Si-I, substitutional S impurity next to H at an interstitial site, defect charge of +1 | DFT-r2SCAN (remark: such values missed their lab check; one k-point can split like atoms by about 0.3 eV; the frozen core may make Si's shifts 10 to 20% too large) | initial-state chemical shift of the silicon 2p binding energy for one atom 0.9 Å from the centre of the defect, referenced to the perfect lattice: 0.04 eV | Si 2p ΔBE (initial state, defective minus perfect crystal, 3-atom average at 2.5 Å from the defect center): 0.13 eV | Si 2p ΔBE (initial state, defective minus perfect crystal, 3-atom average at 3.8 Å from the defect center): 1.23 eV | Si 2p ΔBE (initial state, defective minus perfect crystal, 3-atom average at 4.0 Å from the defect center): 0.14 eV | Si 2p ΔBE (initial state, defective minus perfect crystal, 5-atom average at 4.4 Å from the defect center): 0.40 eV | Si 2p ΔBE (initial state, defective minus perfect crystal, 3-atom average at 4.6 Å from the defect center): 0.15 eV
4H-SiC (P63mc), O on C's site, 4H polytype, charge 0, on the C site with 4 Si at 1.89 Å | DFT-r2SCAN (remark: such values missed their lab check; the frozen core may make Si's shifts 10 to 20% too large) | initial-state chemical shift of the silicon 2p binding energy for one atom 4.6 Å from the centre of the defect, referenced to the perfect lattice: 0.18 eV
quartz (SiO2) (P3_221), As-on-Si substitution next to F at an interstitial site, defect charge of 0 | DFT-r2SCAN (remark: such values missed their lab check) | initial-state chemical shift of the silicon 2p binding energy for one atom 4.0 Å from the centre of the defect, referenced to the perfect lattice: 0.04 eV | initial-state chemical shift of the oxygen 1s binding energy for one atom 5.3 Å from the centre of the defect, referenced to the perfect lattice: -0.30 eV
sinoite (Si2N2O), F-on-O substitution next to an O monovacancy, defect charge of -1 | DFT-r2SCAN (remark: such values missed their lab check; the frozen core may make Si's shifts 10 to 20% too large) | initial-state chemical shift of the silicon 2p binding energy for one atom 1.4 Å from the centre of the defect, referenced to the perfect lattice: -0.74 eV | initial-state chemical shift of the silicon 2p binding energy for one atom 1.6 Å from the centre of the defect, referenced to the perfect lattice: -1.02 eV | initial-state chemical shift of the silicon 2p binding energy for one atom 2.6 Å from the centre of the defect, referenced to the perfect lattice: -0.74 eV | initial-state chemical shift of the silicon 2p binding energy for one atom 2.7 Å from the centre of the defect, referenced to the perfect lattice: -0.60 eV | initial-state chemical shift of the silicon 2p binding energy for one atom 3.9 Å from the centre of the defect, referenced to the perfect lattice: -0.76 eV